Computed values

When Ca3Ag4Ga4 (Immm) is calculated with r2SCAN, the Im ε_inter at ħω = 3 eV is 5.0 and the Im ε_inter at ħω = 5 eV is 5.3.

We ran r2SCAN on LaNi₅Al₇ (Imm2) and found that its Im ε_inter at ħω = 0.5 eV is 107, its Im ε_inter at ħω = 0.75 eV is 63, its Im ε_inter at ħω = 1 eV is 43, its Im ε_inter at ħω = 1.25 eV is 33, its Im ε_inter at ħω = 1.5 eV is 24 and its Im ε_inter at ħω = 2 eV is 17.

We ran r2SCAN+rVV10 on AuAlBr₅ (C2/c) and found that its Im ε_inter at ħω = 3 eV is 0.55 and its Im ε_inter at ħω = 5 eV is 0.97.

We ran r2SCAN on PdCu₃Au₄ (P4/mmm) and found that its Im ε_inter at ħω = 3 eV is 8.0 and its Im ε_inter at ħω = 5 eV is 4.9.

When La₂Pt₃GeSi₄ (P-4m2) is calculated with r2SCAN, the Im ε_inter at ħω = 0.5 eV is 67, the Im ε_inter at ħω = 0.75 eV is 45, the Im ε_inter at ħω = 1 eV is 30, the Im ε_inter at ħω = 1.25 eV is 24, the Im ε_inter at ħω = 1.5 eV is 19 and the Im ε_inter at ħω = 2 eV is 19.

When Pt8Zn2As (P4/mmm) is calculated with r2SCAN, the Im ε_inter at ħω = 3 eV is 13 and the Im ε_inter at ħω = 5 eV is 6.1.

When Y₂RuZn (P4/mmm) is calculated with r2SCAN, the Im ε_inter at ħω = 3 eV is 9.6 and the Im ε_inter at ħω = 5 eV is 10.

We ran r2SCAN on YTaIr (Imma) and found that its Im ε_inter at ħω = 0.5 eV is 40, its Im ε_inter at ħω = 0.75 eV is 37, its Im ε_inter at ħω = 1 eV is 31, its Im ε_inter at ħω = 1.25 eV is 29, its Im ε_inter at ħω = 1.5 eV is 27 and its Im ε_inter at ħω = 2 eV is 22.

We ran r2SCAN+rVV10 on Y₅BiTe₄ (Immm) and found that its Im ε_inter at ħω = 0.5 eV is 13, its Im ε_inter at ħω = 0.75 eV is 3.9, its Im ε_inter at ħω = 1 eV is 2.4, its Im ε_inter at ħω = 1.25 eV is 1.9, its Im ε_inter at ħω = 1.5 eV is 1.9 and its Im ε_inter at ħω = 2 eV is 3.1.

When K(NH₃)₂S (C2/c) is calculated with r2SCAN+rVV10, the Im ε_inter at ħω = 3 eV is 0.72 and the Im ε_inter at ħω = 5 eV is 0.90.

When Mg₂GaSn (P4/mmm) is calculated with r2SCAN, the Im ε_inter at ħω = 0.5 eV is 130, the Im ε_inter at ħω = 0.75 eV is 50, the Im ε_inter at ħω = 1 eV is 33, the Im ε_inter at ħω = 1.25 eV is 15, the Im ε_inter at ħω = 1.5 eV is 9.5 and the Im ε_inter at ħω = 2 eV is 16.

We ran r2SCAN+rVV10 on Zr3Te4 (P63/m) and found that its Im ε_inter at ħω = 0.5 eV is 39, its Im ε_inter at ħω = 0.75 eV is 31, its Im ε_inter at ħω = 1 eV is 32, its Im ε_inter at ħω = 1.25 eV is 11, its Im ε_inter at ħω = 1.5 eV is 8.5 and its Im ε_inter at ħω = 2 eV is 9.9.

We ran r2SCAN on ZrTi₄Ru (C2/m) and found that its Im ε_inter at ħω = 0.5 eV is 75, its Im ε_inter at ħω = 0.75 eV is 45, its Im ε_inter at ħω = 1 eV is 34, its Im ε_inter at ħω = 1.25 eV is 31, its Im ε_inter at ħω = 1.5 eV is 31 and its Im ε_inter at ħω = 2 eV is 27.

When Sr4P (Pm-3m) is calculated with r2SCAN+rVV10, the Im ε_inter at ħω = 3 eV is 4.8 and the Im ε_inter at ħω = 5 eV is 2.0.

We ran r2SCAN on Ba₃AuAl₄ (Pmmn) and found that its Im ε_inter at ħω = 3 eV is 10 and its Im ε_inter at ħω = 5 eV is 4.6.

When LaAsS (I4/mmm) is calculated with r2SCAN, the Im ε_inter at ħω = 3 eV is 2.9 and the Im ε_inter at ħω = 5 eV is 8.8.

We ran r2SCAN on Chevrel-phase SrMo₆S₈ and found that its Im ε_inter at ħω = 3 eV is 13 and its Im ε_inter at ħω = 5 eV is 11.

We ran r2SCAN on Sr₄Pd₃Ga (Pmm2) and found that its Im ε_inter at ħω = 0.5 eV is 51, its Im ε_inter at ħω = 0.75 eV is 36, its Im ε_inter at ħω = 1 eV is 23, its Im ε_inter at ħω = 1.25 eV is 13, its Im ε_inter at ħω = 1.5 eV is 15 and its Im ε_inter at ħω = 2 eV is 12.

We ran r2SCAN+rVV10 on Nb2PdTe6 (C2/m) and found that its Im ε_inter at ħω = 0.5 eV is 8.9, its Im ε_inter at ħω = 0.75 eV is 7.7, its Im ε_inter at ħω = 1 eV is 15, its Im ε_inter at ħω = 1.25 eV is 18, its Im ε_inter at ħω = 1.5 eV is 15 and its Im ε_inter at ħω = 2 eV is 14.

We ran r2SCAN on BaPt₃AuGa (P-6m2) and found that its Im ε_inter at ħω = 3 eV is 8.8 and its Im ε_inter at ħω = 5 eV is 6.1.

We ran r2SCAN on Sc3Co2Al (P4/mmm) and found that its Im ε_inter at ħω = 3 eV is 16 and its Im ε_inter at ħω = 5 eV is 8.4.

We ran r2SCAN on ZrNi₂Al₅ (I4/mmm) and found that its Im ε_inter at ħω = 3 eV is 18 and its Im ε_inter at ħω = 5 eV is 12.

We ran r2SCAN on Cu5Al (Cmmm) and found that its Im ε_inter at ħω = 0.5 eV is 63, its Im ε_inter at ħω = 0.75 eV is 42, its Im ε_inter at ħω = 1 eV is 13, its Im ε_inter at ħω = 1.25 eV is 6.5, its Im ε_inter at ħω = 1.5 eV is 3.7 and its Im ε_inter at ħω = 2 eV is 2.9.

We ran r2SCAN on ScZrIr2Ga4 (Amm2) and found that its Im ε_inter at ħω = 3 eV is 14 and its Im ε_inter at ħω = 5 eV is 10.

When Ca₂Ag₄ZnGa₃ (P-4m2) is calculated with r2SCAN, the Im ε_inter at ħω = 3 eV is 3.4 and the Im ε_inter at ħω = 5 eV is 4.5.

When EuCuGa₃ (I4mm) is calculated with r2SCAN, the Im ε_inter at ħω = 3 eV is 13 and the Im ε_inter at ħω = 5 eV is 6.7.

When Fe₃Ge (Pmmn) is calculated with r2SCAN, the Im ε_inter at ħω = 0.5 eV is 75, the Im ε_inter at ħω = 0.75 eV is 51, the Im ε_inter at ħω = 1 eV is 34, the Im ε_inter at ħω = 1.25 eV is 25, the Im ε_inter at ħω = 1.5 eV is 21 and the Im ε_inter at ħω = 2 eV is 18.

We ran r2SCAN on HoNiAl₂ (Cmcm) and found that its Im ε_inter at ħω = 0.5 eV is 38, its Im ε_inter at ħω = 0.75 eV is 24, its Im ε_inter at ħω = 1 eV is 19, its Im ε_inter at ħω = 1.25 eV is 28, its Im ε_inter at ħω = 1.5 eV is 31 and its Im ε_inter at ħω = 2 eV is 19.

We ran r2SCAN on La₄Ag₃Au (Pmm2) and found that its Im ε_inter at ħω = 0.5 eV is 83, its Im ε_inter at ħω = 0.75 eV is 48, its Im ε_inter at ħω = 1 eV is 39, its Im ε_inter at ħω = 1.25 eV is 29, its Im ε_inter at ħω = 1.5 eV is 20 and its Im ε_inter at ħω = 2 eV is 9.4.

We ran r2SCAN on Zr₅Te (C2/m) and found that its Im ε_inter at ħω = 0.5 eV is 62, its Im ε_inter at ħω = 0.75 eV is 53, its Im ε_inter at ħω = 1 eV is 46, its Im ε_inter at ħω = 1.25 eV is 35, its Im ε_inter at ħω = 1.5 eV is 31 and its Im ε_inter at ħω = 2 eV is 23.

When Pd₈InBi₂ (Immm) is calculated with r2SCAN, the Im ε_inter at ħω = 3 eV is 9.8 and the Im ε_inter at ħω = 5 eV is 6.7.

When Ni₂Cu₃Zn₂ (P-1) is calculated with r2SCAN, the Im ε_inter at ħω = 0.5 eV is 50, the Im ε_inter at ħω = 0.75 eV is 24, the Im ε_inter at ħω = 1 eV is 20, the Im ε_inter at ħω = 1.25 eV is 19, the Im ε_inter at ħω = 1.5 eV is 18 and the Im ε_inter at ħω = 2 eV is 15.